orthorhombic Be(OH)F (Pna2$_{1}$, orthorhombic) by r2SCAN+rVV10 → crystallographic density D$_{x}$ 2.36 g/cc, energy above the lowest-energy combination of other phases -25 meV per atom, cohesive energy 5.00 eV/atom
cubic Sr$_{3}$InN (Pm$\bar{3}$m, cubic) by DFT-LDA → crystallographic density D$_{x}$ 4.75 g/cc, density of states at the Fermi level 1.36 per eV per atom
natrolite (Na$_{2}$Al$_{2}$Si$_{3}$O$_{10}$·2H$_{2}$O) by r²SCAN → crystallographic density D$_{x}$ 2.26 g/cc, energy above the lowest-energy combination of other phases -10 meV per atom, cohesive energy 5.40 eV/atom; vs expt.: density = 2.25 g/cm³ (natrolite, single crystal, 298 K)
cubic AgI (silver(I) iodide) (F$\bar{4}$3m, cubic) by r2SCAN+D4 → crystallographic density D$_{x}$ 5.58 g/cc, energy above the lowest-energy combination of other phases 10 meV per atom; vs expt.: density = 5.67 g/cm³ (sphalerite)